First-principles data

Within r²SCAN+rVV10 shifted to the HSE06 gap, C9H12BrNO3S (#2) is found to have a refractive index n (λ → ∞) of 1.69, an electronic part of the relative permittivity (εel) of 2.84, an optical constant n at 589 nm of 1.70, a Δn (long-wavelength limit) of 0.059, a birefringence value (Δn) at λ = 589 nm of 0.065 and a νd of 53.